Calculated properties

1. O12Sc4Zr3 (P1), holes: HSE06 with spin–orbit coupling (remark: The holes are so heavy that they may hop rather than move in bands, which the calculation assumes) largest ratio of power factor to scattering time at 300 K 9.7 ×10¹⁰ W/(m K² s), largest ratio of power factor to scattering time at 600 K 12 ×10¹⁰ W/(m K² s), largest ratio of power factor to scattering time at 900 K 13 ×10¹⁰ W/(m K² s)
2. AuHfN (I4/mmm), 197Au Mössbauer spectrum: r²SCAN ΔEQ(Au) 4.02 mm/s, gold electric field gradient (Vzz) 37.6 ×10²¹ V/m², asymmetry parameter of the electric field gradient at Au 0.21
3. CeI4K (C2/m): r2SCAN+rVV10 χ (monolayer) 4.62 eV, vertical distance between the top and bottom atoms of a layer 3.59 Å, relaxation strain of the exfoliated layer -0.2 %
4. AgICl (C2/m): r2SCAN+rVV10 fraction of daylight transmitted by a 10-nm-thick film 70 %
5. IrPt2Rh2 (Immm), Ir-193 Mossbauer data: r²SCAN ΔEQ(Ir) -0.15 mm/s, iridium electric field gradient (Vzz) -0.97 ×10²¹ V/m², asymmetry parameter of the electric field gradient at Ir 0.31
6. AgCuF6Zn (P-31c), at 300 K: r²SCAN third-order force as a percentage of the second-order force for classical thermal displacements 24, % of heat-carrying phonon scattering from 4ph processes 12, tunnelling contribution as a percentage of thermal conductivity 21
7. ZnSnO3 (R-3c), holes: HSE06 with spin–orbit coupling Seebeck coefficient S at T = 300 K and doping concentration 1e+18 cm⁻³ 733 uV/K, Seebeck coefficient S at T = 300 K and doping concentration 1e+19 cm⁻³ 535 uV/K, Seebeck coefficient S at T = 300 K and doping concentration 1e+20 cm⁻³ 337 uV/K, Seebeck coefficient S at T = 300 K and doping concentration 1e+21 cm⁻³ 146 uV/K
8. AuBr8CsHg2 (P-1), Au-197 Mossbauer data: r2SCAN+rVV10 ΔEQ(Au) -0.61 mm/s, gold electric field gradient (Vzz) -5.74 ×10²¹ V/m², asymmetry parameter of the electric field gradient at Au 0.22
9. Cr2O11Ta2 (R-3m), O vacancy, site 18h at 0.16 0.84 0.6: HSE (remark: further charges may be stable) E(2+/+) - E_VBM 1.74 eV, E_CBM - E(2+/+) 1.43 eV
10. C2FeLa2 (Pnma): r²SCAN altermagnetic stabilisation energy, min E_other − min EAM 1.0 meV per magnetic atom
11. MoSSe (P-6m2): r2SCAN with spin–orbit coupling (remark: The undoped crystal's own electrons and holes change the coefficient by 10 μV/K or more up to 10¹⁸ per cm³ at 600 K and up to 10¹⁹ at 900 K, and the second set's often at heavier doping and lower temperature too. Those values hang on the gap, and on giving electrons and holes the same relaxation time. r2SCAN usually makes a gap too narrow. HSE06 gives these bands a gap of 0.97 eV) S (undoped, τ ∝ 1/DOS, 300 K) 282 uV/K, S (undoped, τ ∝ 1/DOS, 600 K) -33 uV/K
12. amorphous La0.1818Si0.1818O0.6364, Cu at an interstitial site, mean over sites: HSE (remark: this method missed its lab check; a learned potential made the glass) vertical level position in the gap measured from EV, charge change -1 to 0 2.28 eV, -1 → 0 charge transition level below the conduction band bottom, atoms fixed in the relaxed structure of charge state -1 3.56 eV
13. Ir4LaSn6 (I-42m): r²SCAN magnitude of CQ(Ir) 138 MHz, frequency of the uppermost Ir NQR line 72.6 MHz
14. MgSiSr (Pnma), Si vacancy: HSE (remark: further charges may be stable) E(2+/+) - E_VBM 0.21 eV, E_CBM - E(2+/+) 0.15 eV
15. α-cristobalite GeO2 (P41212), interstitial Ge, in the growth that favours it most: r2SCAN with HSE06 band edges defect formation energy at mid-gap 0.80 eV
16. ThNi2(10-10)/bismuth sulfide (100) stack: r2SCAN+rVV10 with HSE06 band edges (remark: this method failed a lab check: a barrier's change between two metals on one substrate) electron Schottky barrier -0.07 eV
17. Ba8Mg2Ag (C2/m): r²SCAN distance between the nearest barium and silver atoms 3.44 Å, distance between the nearest barium and magnesium atoms 3.70 Å
18. Al3Ir2Mg (Cmmm): r²SCAN magnitude of CQ(Ir) 376 MHz, frequency of the uppermost Ir NQR line 190 MHz
19. osmium(0001)–silica(111) (α-cristobalite type) interface: r2SCAN+rVV10 (remark: this method failed a lab check: a work of adhesion's change between two substrates) work of separation 0.27 J m-2, Wad (capped at 2γ_metal) 0.27 J m-2, Young–Dupré contact angle 158 degrees
20. BaCaSi (Pnma), conduction electrons: HSE06 with spin–orbit coupling (PF/τ)_max (300 K, abs(S) ≥ 100 μV/K) 2.7 ×10¹⁰ W/(m K² s), (PF/τ)_max (900 K, abs(S) ≥ 100 μV/K) 18 ×10¹⁰ W/(m K² s)
21. F2NiO6S2 (P-3): GW (G₀W₀@r2SCAN) absolute energy difference between the majority- and minority-spin CBMs 1.64 eV
22. F6RhSr (P-1): r²SCAN average atomic basin volume of strontium from Bader analysis 16.5 Å3, average atomic basin volume of rhodium from Bader analysis 10.3 Å3, average atomic basin volume of fluorine from Bader analysis 12.5 Å3
23. Ba2MgS5Sn (Cmc2_1): r2SCAN+rVV10 single-axis rms displacement u_rms (Ba, 0 K) 0.040 Å, single-axis rms displacement u_rms (Mg, 0 K) 0.063 Å, single-axis rms displacement u_rms (Sn, 0 K) 0.040 Å, single-axis rms displacement u_rms (S, 0 K) 0.057 Å
24. GeIrLa (P2_13): r²SCAN iridium electric field gradient (Vzz) 30.7 ×10²¹ V/m², asymmetry parameter of the electric field gradient at Ir 0.00